Calculated properties

| Formula | Space group | Case | Method | Remark | Result |
|---|---|---|---|---|---|
| YNbIr2Sb2 | Pmn21 | - | BLYP | doubtful: it includes the strain energy of another functional's geometry | formation energy -0.73 eV/atom |
| Hf3CoNi2Si3 | P3m1 | - | SevenNet-0 (machine-learned potential) | - | lowest optical phonon at the zone centre (negative if imaginary) 62.36 cm⁻¹ |
| Y2Hf3ZrRh6 | I4mm, No. 107 | - | PBEsol | - | theoretical band gap 0.00 eV |
| RhAs | P63/mmc, No. 194 | - | LDA (VWN) | - | density of states within about 0.2 eV of the Fermi level 0.587 states/eV per atom; mean Fermi velocity 5.891 10⁵ m/s |
| MgMnIrPt | F-43m, No. 216 | - | HSE06 | not the ground state | formation energy -0.61 eV/atom |
| Ba6SnSiO2 | P4/mmm | - | LDA | - | formation energy -1.45 eV/atom |
| W5Mn3 | I4/mmm, No. 139 | - | MS-B86bl | - | magnetic moment 0.08 μB/atom |
| Ta5Fe | P4/mmm, No. 123 | - | PBEsol+DMFT | - | theoretical band gap 0.00 eV |
| Zr5Al3C | P63/mcm, No. 193 | - | PET-OMAD-S (machine-learned potential) | - | volume 18.2 Å³/atom |
| Al6NP4As | P3m1, No. 156 | - | MS1 | - | volume 19.3 Å³/atom |
| LaPdAl5 | P4/mmm, No. 123 | - | HSE06 | - | formation energy -0.56 eV/atom |
| ε-Ti2N | - | under uniaxial strain of -1.5% in the [001] direction | AM05 | - | density of states within about 0.2 eV of the Fermi level 0.471 states/eV per atom; energy relative to the unstrained cell 3.733 meV/atom; uniaxial stress, positive in tension -6.494 GPa |